formula; case; theory; remark; optical (-1 → -2) transition level above the o-Hf0.5Zr0.5O2 VBM [eV]; E_rel (q: -1 → -2, after the vertical transition) [eV]; optical (-2 → -1) transition level above the o-Hf0.5Zr0.5O2 VBM [eV]; E_rel (q: -2 → -1, after the vertical transition) [eV]; ΔQ = (Σ m_i ΔR_i²)^½ between charge states -1 and -2 [amu^½ Å]
interstitial O near the orthorhombic Hf0.5Zr0.5O2(100)/amorphous Al2O3 interface; 4.7 Å into the orthorhombic Hf0.5Zr0.5O2 from interface 2, bonded to 1 Hf + 2 Zr at charge 0, bonded to 2 Hf + 2 Zr at charge -2; hybrid DFT (HSE06); "one site in one model; a metastable level; the defect moves or rebonds away from this site; its depth differs with its charge; this method missed its lab check"; 3.66; 1.88; 0.39; 1.39; 3.0